DFT-HSE06 predicts that an O vacancy with 2 N in place of 2 O beside it near the interface of amorphous HfO2 on amorphous In2O3 (within non-crystalline In2O3, 1.3 Å from interface no. 1) (remark: one site in one model; a metastable level; the glass itself may hold the carrier; this method missed its lab check) has a (+1/0) charge transition level above the VBM of amorphous In2O3 of 1.69 eV.